Calculated properties

According to HSE06, a neutral Y vacancy (next to 3 Ge and 3 Te) in Y6Ge2BiTe3 (C2/m) (36-atom cell, from the pure elements) (remark: doubtful: it includes the strain energy of another functional's geometry) has a formation energy of 4.22 eV. At the SG4 level, a neutral Mg vacancy in Mg2Y2Cu (C2/c) (30-atom cell, from the pure elements) (remark: doubtful: it includes the strain energy of another functional's geometry) shows a formation energy of 1.48 eV. At the LDA level, a neutral native Al interstitial in rhombohedral Mg$_{3}$Al$_{2}$Se$_{6}$ (R3, no. 146) (relative to the pure elements, supercell of 33 atoms) (remark: doubtful: it includes the strain energy of another functional's geometry) shows a formation energy of 1.63 eV. At the vdW-DF-cx level, a neutral vacancy on the Rh sublattice in tetragonal LaScRhSi$_{2}$ (I$\bar{4}$m2, no. 119) (relative to the pure elements, supercell of 25 atoms) (remark: doubtful: it includes the strain energy of another functional's geometry) shows a formation energy of 2.82 eV.